We ran r²SCAN + Landauer transport on the Σ3 (112) symmetric tilt grain boundary about the [11̄0] axis in CsCl-type RuAl, with Co substituting for Ru (2.29 solute atoms per nm²) (remark: this method missed its lab check on pure metals' clean boundaries; what a magnetic solute adds depends strongly on the functional; the functionals differ on the solute's moment; may not be converged) and found that its specific resistance of one spin channel alone (spin up) is 2.00 fΩ m² and its specific resistance of one spin channel alone (spin down) is 1.69 fΩ m².